Computed values

We ran PBEsol + Landauer transport on C-for-Si substitution at the (111) twin boundary of MnP-structure NiSi (areal solute density 0.88 atoms/nm²) (remark: the same calculation in r2SCAN missed its lab check on pure metals' clean boundaries; may not be converged) and found that its ΔRA relative to the clean boundary is 0.070 fΩ m², its areal resistance is 1.54 fΩ m², its average reflection probability R is 48.8 % and its Landauer–Büttiker conductance per unit area is 0.3179 ×10¹⁵ S/m².
We ran LDA + Landauer transport on the fcc Cu Σ5(001) twist GB with Mn solute (sitting substitutionally on Cu positions, solute excess counted as 1.56 solute atoms per nm²) (remark: the same calculation in r2SCAN missed its lab check on pure metals' clean boundaries; what a magnetic solute adds depends strongly on the functional; may not be converged) and found that its ΔRA relative to the clean boundary is 0.066 fΩ m², its areal resistance is 0.226 fΩ m², its average reflection probability R is 20.1 % and its Landauer–Büttiker conductance per unit area is 0.8878 ×10¹⁵ S/m².
When W occupying the Al site at the (211) twin boundary in θ-CuAl2 (areal solute density 1.36 atoms/nm²) is calculated with PBEsol + Landauer transport (remark: the same calculation in r2SCAN missed its lab check on pure metals' clean boundaries; may include another fault beside the boundary; may not be converged), the ΔRA relative to the clean boundary is 0.102 fΩ m², the areal resistance is 0.968 fΩ m², the average reflection probability R is 48.9 % and the Landauer–Büttiker conductance per unit area is 0.5048 ×10¹⁵ S/m².
When Zn at the Σ9 (221)[1-10] symmetric tilt boundary in face-centred cubic Rh (sitting substitutionally on Rh positions, solute excess counted as 4.62 solute atoms per nm²) is calculated with r2SCAN + Landauer transport (remark: this method missed its lab check on pure metals' clean boundaries; may not be converged), the ΔRA relative to the clean boundary is 0.177 fΩ m², the areal resistance is 0.581 fΩ m², the average reflection probability R is 56.7 % and the Landauer–Büttiker conductance per unit area is 0.9767 ×10¹⁵ S/m².